DFT results

Within DFT-r2SCAN, Be2Al2CSe3 (P-4m2) is found to have a magnetization M of 0.00 μB per atom.
ordered Hf₀.₂₅Zr₀.₅Ti₀.₂₅O₂ (#4) was studied in DFT-r2SCAN, where its r2SCAN electronic dielectric constant equals 5.25.